Simulation summary

SevenNet-l3i5+D3(BJ) (machine-learned potential) run on Ba2Ag4Sn2SeS5Te2 [P1] finished: Voigt–Reuss–Hill shear modulus = 11.06 GPa, VRH Young's modulus = 29.47 GPa, highest Γ-point phonon frequency of the simulation cell = 319.9 cm^-1, formation energy referenced to the P1 phases of BaAg2SnSe3Te and BaAg2SnS3Te = 1.951 meV atom⁻¹, Poisson's ratio (Voigt–Reuss–Hill average) = 0.332, polycrystalline longitudinal elastic wave velocity v_l = 2.790 km/s
r²SCAN run on Ga7P2As5 [I-4m2], substitutional bismuth impurity at the arsenic site (BiAs) (site 3 of 3), 1 in 10 finished: substitution energy E_sub = 1.44 eV
PBEsol run on CrWCN(11-20) slab [P3m1], 7.0 Å film finished: mean nearest-neighbour distance = 1.988 angstrom, film thickness measured between the outermost atomic centers = 5.512 angstrom, shortest nearest-neighbor distance = 1.885 angstrom
r2SCAN0 run on LiBa3SrBi3O12 [R-3m] (remark: doubtful: it includes the strain energy of another functional's geometry) finished: formation energy referenced to the Im-3m phases of LiBa4Bi3O12 and LiSr4Bi3O12 = 1.157 meV atom⁻¹
PBEsol run on Ba2ZnBiSb [Cmc21] (remark: doubtful: the gap is so narrow that the bands may be crossed or inverted) finished: computed band gap = 0.05 eV
PBEsol run on Cs2Rh2NiS4, thin (110)-oriented layer, about 8 Å thick (on the ordered crystal's own axes), with O for the outermost S finished: total magnetic moment per atom = 0.05 μ_B/atom
PBEsol run on Zr4Au2ZnHg [Cmmm] finished: N(E) within ~0.4 eV of E_F = 0.940 states/eV per atom, formation energy referenced to the I4/mmm phases of Zr2AuZn and Zr2AuHg = 6.766 meV atom⁻¹
SevenNet-0 (machine-learned potential) run on La3Ni4Si2(010) slab [C2/m], 6.0 Å film finished: surface energy = 1.07 J/m²
PBEsol run on Cs3AuGe4 [Pmmn], (100) surface, 17.8 Å film finished: computed band gap = 0.43 eV
r²SCAN run on CdGaSbTe [R3m], (11-20) surface, 8.8 Å film finished: surface energy = 0.36 J/m²
r²SCAN run on KFeFCl2 [P4/mmm] finished: lattice parameter along the a axis = 5.054 angstrom, lattice parameter c = 3.931 angstrom
N12 run on In2FeCo9N3 [P-3m1] (remark: doubtful: it includes the strain energy of another functional's geometry) finished: formation energy referenced to the Pm-3m phases of FeCo3N and InCo3N = 1.274 meV atom⁻¹